## AlP(110) (F-43m)/NdSe2(100) (P21/c) heterostructure
r2SCAN+rVV10 with HSE06 band edges results
remark: 4f levels left out
VBO (AlP relative to NdSe2): -1.26 eV
CBO (AlP relative to NdSe2): 0.557 eV

## WSi2N4 on HfNI
r2SCAN+rVV10 with HSE06 band edges results
CBO (WSi2N4 relative to HfNI): 0.867 eV

## Sn(110) (I41/amd)/CaAgAs(10-10) (P-62m)
r2SCAN+rVV10 results
minimum atom–atom distance between film and substrate: 2.77 Å
interfacial dipole: 0.816 eV

## film of Al(100) (Fm-3m) on BaSiO3(001) (P212121)
r2SCAN+rVV10 with HSE06 band edges results
remark: this method failed a lab check: a barrier's change between two metals on one substrate
Schottky barrier height for electrons: 1.57 eV
Schottky barrier height for holes: 4.89 eV

## NbN(100) (Fm-3m)/YCuS2(100) (Pnma)
r2SCAN+rVV10 results
remark: this method failed a lab check: work of separation
interface separation energy: 0.889 J m⁻²

## Sc2TaPd9 (P4/mmm)
DFT (r2SCAN) results
work of adhesion to the (001) face of MgO calculated with the r²SCAN meta-GGA: 1.22 J m⁻²

## CuAlS2(110) (I-42d)/La2Zr2O7(110) (Fd-3m)
r2SCAN+rVV10 results
interface separation energy: 0.916 J m⁻²
minimum atom–atom distance between film and substrate: 1.75 Å
interfacial dipole: 1.60 eV

## GaP(110) (F-43m)/Si(110) (Fd-3m), lattice match 2
r2SCAN+rVV10 results
interface separation energy: 2.05 J m⁻²
minimum atom–atom distance between film and substrate: 2.29 Å
interfacial dipole: -0.193 eV

## GaAs/GaAs0.4375P0.5625, coherently strained to (001)-oriented GaAs0.5P0.5
HSE06 with spin–orbit coupling results
CBO (GaAs0.4375P0.5625 relative to GaAs): 0.242 eV
VBO (GaAs relative to GaAs0.4375P0.5625): 0.344 eV
calculated band gap of GaAs: 1.41 eV
calculated band gap of GaAs0.4375P0.5625: 1.99 eV

## Ru(0001) (P63/mmc)/MoTe2(0001) (P63/mmc)
r2SCAN+rVV10 results
remark: this method failed a lab check: work of separation
interface separation energy: 1.60 J m⁻²

## HgCdTe2(112) (P-4m2) [zincblende (110)]/Rb2ZnCl4(010) (Pnma) heterostructure
r2SCAN+rVV10 with HSE06 band edges results
VBO (HgCdTe2 relative to Rb2ZnCl4): 2.81 eV
CBO (HgCdTe2 relative to Rb2ZnCl4): -2.72 eV

## PtSn(10-11) (P63/mmc)/Ag3AsS3(11-20) (R3c)
r2SCAN+rVV10 results
remark: this method failed a lab check: work of separation
interface separation energy: 1.44 J m⁻²

## K0.5Ag0.5NbO3/KSbO3, coherently strained to (001)-oriented SrTiO3
a dielectric-dependent hybrid with spin–orbit coupling results
VBO (K0.5Ag0.5NbO3 relative to KSbO3): 0.890 eV
calculated band gap of K0.5Ag0.5NbO3: 2.59 eV
calculated band gap of KSbO3: 1.44 eV

## MgGaAlTe4 (I-4, #82)
DFT (r2SCAN) results
volume per atom: 32.8 A^3/atom

## ZrC on ZnS(110)
r2SCAN with HSE06 band edges results
remark: this method failed a lab check: a barrier's change between two contacts on one III–V crystal; this method failed a lab check: a barrier's change between two nitrides or other such compounds on Si or Ge
Schottky barrier height for electrons: 1.07 eV
Schottky barrier height for holes: 2.29 eV

## Pt(001)/monoclinic tungsten trioxide-type WO3(001)
r2SCAN+rVV10 results
remark: this method failed a lab check: a work of adhesion's change between two substrates
work of interfacial separation per unit area: 0.730 J m⁻²
min(W_sep, 2γ_metal): 0.728 J m⁻²
contact angle: 135 °